Calculated properties

We ran r2SCAN meta-GGA on O-site N paired with Hf-site Si in hafnia [Pca2₁, no. 29] (charge +1, at a 3-fold site of O, C1 symmetry, atom: the defect's N, with 1 O, 1 Si and 1 Hf as neighbours) and found that its single-atom spring constant k_max along the stiffest direction with all other atoms clamped is 29.6 eV/Å², its middle eigenvalue of the on-site force-constant matrix with all other atoms held fixed is 15.1 eV/Å² and its on-site force constant along the softest direction (all other atoms fixed) is 5.32 eV/Å². We ran r2SCAN meta-GGA on N-site C paired with Al-site Ga in 2H-aluminum nitride (charge -1, C3v symmetry, atom: the defect's C, with 3 Al and 1 Ga as neighbours) and found that its single-atom spring constant k_max along the stiffest direction with all other atoms clamped is 26.9 eV/Å², its middle eigenvalue of the on-site force-constant matrix with all other atoms held fixed is 26.8 eV/Å² and its on-site force constant along the softest direction (all other atoms fixed) is 23.2 eV/Å². When Zr-site La paired with the H interstitial in ordered Hf₀.₅Zr₀.₅O₂ [Pc, no. 7] (polar orthorhombic phase, Hf and Zr in alternate (001) planes, charge -2, C1 symmetry, atom: the defect's H, with 1 Hf, 1 Zr, 5 O and 1 La as neighbours) is calculated with r2SCAN meta-GGA, the single-atom spring constant k_max along the stiffest direction with all other atoms clamped is 7.41 eV/Å², the middle eigenvalue of the on-site force-constant matrix with all other atoms held fixed is 4.97 eV/Å², the on-site force constant along the softest direction (all other atoms fixed) is 4.45 eV/Å² and the harmonic zero-point energy difference (H minus D) is 66 meV. When B-site Be paired with B-site C in hexagonal boron nitride (at the measured lattice, charge 0, Cs symmetry, atom: the defect's C, with 3 N as neighbours) is calculated with r2SCAN meta-GGA, the single-atom spring constant k_max along the stiffest direction with all other atoms clamped is 70.9 eV/Å², the middle eigenvalue of the on-site force-constant matrix with all other atoms held fixed is 58.6 eV/Å² and the on-site force constant along the softest direction (all other atoms fixed) is 21.3 eV/Å². We ran r2SCAN meta-GGA on Si-site B paired with Si-site B in 4H-silicon carbide (4H polytype, charge -1, C1 symmetry, atom: the defect's B with the shorter distance to its nearest C, with 3 C as neighbours) and found that its single-atom spring constant k_max along the stiffest direction with all other atoms clamped is 21.6 eV/Å², its middle eigenvalue of the on-site force-constant matrix with all other atoms held fixed is 20.7 eV/Å² and its on-site force constant along the softest direction (all other atoms fixed) is 9.82 eV/Å². When Ga-site Be paired with N-site P in wurtzite gallium(III) nitride (charge +1, C1 symmetry, atom: the defect's Be, with 3 N and 1 P as neighbours) is calculated with r2SCAN meta-GGA, the single-atom spring constant k_max along the stiffest direction with all other atoms clamped is 16.6 eV/Å², the middle eigenvalue of the on-site force-constant matrix with all other atoms held fixed is 16.3 eV/Å² and the on-site force constant along the softest direction (all other atoms fixed) is 7.71 eV/Å².